Simulation summary

r2SCAN+rVV10 gives polar orthorhombic (Pca21) HfO2 with Sc on 6.25% of the cation sites and Mo on 3.12% of the cation sites (stress-free, one quasi-random Hf29Sc2MoO64 cell) a mean Z* of Sc of 4.05 e, a mean Z* of Hf of 5.23 e, a mean Z* of Mo of 6.31 e and a mean Z* of O of -2.59 e.